Computed values

amorphous SiO2 with free OH at a surface density of 1.4 groups/nm², one impact of a neutral 25 eV H atom, perpendicular impact, aimed 0.34 Å laterally from an O atom 0.6 Å beneath the top and 1.46 Å from a Si atom 1.2 Å beneath the top, 0 K slab, at the instant of greatest force on the projectile by r2SCAN molecular dynamics (remark: the slab is thin for this impact; one trajectory, not a mean; a learned potential made the glass) -> projectile depth below the topmost host atom (negative if above) 0.24 Å
InGaZnO4 (R3m) with [Si_Ga] = 4.9×10²⁰ cm⁻³ (4% of all Ga sites), crystal with separate Ga and Zn layers, neutral dopants in a periodic supercell, undoped r2SCAN lattice parameters, without SOC by r2SCAN (remark: not checked against measurements) -> rms electron–defect scattering matrix element of the dopant multiplied by supercell volume Ω, for q = 0.50 Å⁻¹ at 0.80 eV from the conduction band edge 24 eV Å³
Ga in place of one Si atom in the top plane of the Co/Si-terminated CoSi2(110) surface by r2SCAN+rVV10 on rescaled rev-vdW-DF2 geometries (remark: the same calculation in rev-vdW-DF2 missed its lab check on pure metals) -> substitutional incorporation energy (Ga source: gaseous GaH3 minus 3/2 H2, Si sink: crystalline Si) -1.38 eV, segregation energy E_seg with respect to the same type of site at a depth of 3.8 Å (negative if this site is favoured) -0.51 eV
cubic diamond (carbon), oxygen–vacancy pair, N↑ − N↓ equivalent to 1 μB at q = +1 and 2 μB at q = 0 by HISS (remark: may be a broken-symmetry spin state; such values missed their lab check) -> E(q = +1, R_eq of q = 0) − E(q = +1, R_eq of q = +1) 0.13 eV, dimensionless Huang–Rhys coupling constant S for the defect relaxing in charge state +1 from its charge 0 geometry 1.4, effective vibrational quantum ħΩ at charge +1 along the generalized coordinate Q between charge states +1 and 0 89 meV, E(q = 0, R_eq of q = +1) − E(q = 0, R_eq of q = 0) 0.11 eV, dimensionless Huang–Rhys coupling constant S for the defect relaxing in charge state 0 from its charge +1 geometry 1.3, effective vibrational quantum ħΩ at charge 0 along the generalized coordinate Q between charge states +1 and 0 85 meV
rocksalt-structured Al0.75Sc0.25N with 2.08% of its cation sites taken by Mg and 2.08% by Si, zero external stress, random alloy modelled by one Al34Sc12SiMgN48 SQS by HSE06 on r2SCAN+rVV10 geometries (remark: not checked against measurements) -> E_VBM − E_VBM(wurtzite), aligned at the anions 1.02 eV, CBM relative to wurtzite CBM (aligned at the anions) -0.74 eV
HfO2(-111) (monoclinic, hydroxylated, 2.3 terminal OH nm⁻² + 2.3 bridging OH nm⁻²), surface Hf atom (bonded to 7 O; 1.8 Å below the adsorbate-free surface's top heavy atom) beside intact adsorbed AlMeCl2, at a coverage of 0.76/nm² by HSE06 ΔSCF on r2SCAN+rVV10 geometries (remark: its lab check passed, but had no case like this; its calibration, in a metal, may not carry over; a bond of the surface opens; less sure for a transition metal in a compound) -> Hf 4f7/2 binding energy (referenced to the vacuum level of the adsorbate-free surface, calibrated to one measured line) 21.47 eV
amorphous In-Zn oxide (In:Zn = 1:3), Zn atom (neighbours O at 1.97, 1.99 and 2.03 Å; H at 1.59 Å; nearest metal Zn at 2.75 Å; 1.59 Å from the defect) at an O vacancy with one H 3.9 Å away (charge -1; as H on metal; the missing O was bonded to 1 In and 3 Zn; the metals nearest to the vacant site are Zn at 1.5 Å, Zn at 1.7 Å, Zn at 1.8 Å, Zn at 2.6 Å and Zn at 2.9 Å) by LAK on r2SCAN geometries (remark: such values missed their lab check; a learned potential made the glass; metals trap two of the electrons, and in HSE06 such forms are almost never as stable as charge +1) -> ⁶⁷Zn quadrupole coupling C_Q (eQV_zz/h) -23.4 MHz, EFG tensor asymmetry 0.17
amorphous GaZnO_x (Ga/Zn = 1/2), O atom (neighbours Ga at 1.85 Å (which has 4 O), Zn at 2.07 Å (5 O), Zn at 2.09 Å (4 O), Zn at 2.31 Å (5 O)), quenched, defect-free, sample ID 3, 1 eV broadening applied, energy calibrant: measured ZnO peak by LAK with a full core hole on r2SCAN geometries (remark: not checked against measurements; a learned potential made the glass) -> O K-edge absorption cross section at the 1st of 3 peaks 1.01 Mb, cross section at the 2nd of 3 maxima in the O K-edge NEXAFS 0.89 Mb, σ_abs at the 3rd of 3 O K-edge peaks 0.57 Mb
amorphous InGaZnO_x (In/Ga/Zn molar ratio 1/3/6), O atom (bonded to 3 Zn; 3.09 Å from the defect) at an O vacancy holding one H (charge +1; as H on metal; the missing O was bonded to 1 Ga and 3 Zn; nearest metals Zn at 1.8 Å, Zn at 1.8 Å, Zn at 2.7 Å, Zn at 2.9 Å and Ga at 2.9 Å) by LAK on r2SCAN geometries (remark: such values missed their lab check; a learned potential made the glass; includes a lasting rearrangement of the glass) -> C_Q(¹⁷O) 5.14 MHz
gaseous GeF(NH2)2, name: diamidofluorogermanium by binary-encounter-Bethe (BEB) theory on G0W0 levels//ωB97X-D3(BJ) (remark: not checked against measurements) -> total ionisation cross section σ_ion for 10 eV electrons 0.105 Å², total ionisation cross section σ_ion for 12 eV electrons 0.493 Å², total ionisation cross section σ_ion for 15 eV electrons 1.38 Å², total ionisation cross section σ_ion for 20 eV electrons 3.35 Å², total ionisation cross section σ_ion for 30 eV electrons 6.39 Å², total ionisation cross section σ_ion for 50 eV electrons 9.09 Å²
bixbyite indium oxide (space group Ia-3, #206), hafnium substitutional on indium next to a gallium substitutional on indium, charge +1, on the In site with 6 O at 2.18 Å and the In site with 6 O at 2.13 to 2.23 Å, atom: Hf with 6 O at 2.06 to 2.18 Å, part of the defect by HSE06 ΔSCF on r2SCAN geometries (remark: such values missed their lab check, which had only other elements; the frozen core may make Hf's shifts 10 to 20% too large) -> Hf 4f core-level binding energy shift relative to substitutional Hf on the In site in charge state +1 -0.03 eV
amorphous GaZnO_x (Ga/Zn = 5/1), O atom (bonded to 3 Ga; 3.67 Å from the defect) at an O vacancy (charge 0; the missing O was bonded to 3 Ga; nearest metals Ga at 1.5 Å, Ga at 1.6 Å, Ga at 2.8 Å, Ga at 3.1 Å and Ga at 3.7 Å) by LAK on r2SCAN geometries (remark: such values missed their lab check; a learned potential made the glass) -> C_Q(¹⁷O) 4.53 MHz